| Formula | Space group | System | Functional | Remark | Result | observed |
|---|---|---|---|---|---|---|
| BeHgMgTe₃ | Imm2 | - | HSE | - | calculated lowest direct bandgap 1.830 eV | - |
| CaY2InC | P4/mmm | - | OFR2 | - | density of states N(E) averaged over approximately E_F ± 0.2 eV 0.880 states/eV per atom | - |
| cesium arsenate (Cs₃AsO₄) | P6₃ | - | HSE | - | E_form -1.7 eV atom⁻¹ | Cs3AsO4 (phase not stated): formation enthalpy -1668.5 kJ/mol (298.15 K) |
| Ba₂CuNiGe₆ | Amm2 | at 4 GPa | GGA-PBEsol | - | lowest ω_opt(Γ) (< 0 if imaginary) 84.69 cm⁻¹ | - |
| In2AlAs2Sb | P3m1 | on the lattice of In2AlP2Sb | GGA-PBEsol | without LO-TO splitting | highest-frequency Γ mode without LO–TO splitting 329 cm⁻¹ | - |
| W2CuGa | Pmmm | - | GGA-PBEsol | without LO-TO splitting | highest-frequency Γ mode without LO–TO splitting 242 cm⁻¹ | - |
| ordered Sn₀.₂₅Si₀.₇₅ | Cm | (001) in-plane biaxial strain of +1.5% | r²SCAN | - | lowest ω_opt(Γ) (< 0 if imaginary) 64.59 cm⁻¹ | - |
| CdTiN₂ | R-3m | - | DFT-LDA | - | elastic constant C33 360.3 GPa; elastic constant C44 32.98 GPa; isotropic Poisson ratio (VRH) 0.346 | - |